Bi₂Si₂O₇ (space group C2/m, #12), In_Si defect, 1 in 6 / DFT-LDA (remark: doubtful: it includes the strain energy of another functional's geometry) / ΔE_sub: 6.1 eV